crystal  symmetry  functional  remark  piezoelectric stress coefficient e14 [C/m2]  piezoelectric stress coefficient e36 [C/m2]
tetragonal yttrium molybdate (Y2Mo3O12)  P-421m  DFT (r2SCAN)  signs depend on the cell's orientation  0.16  0.01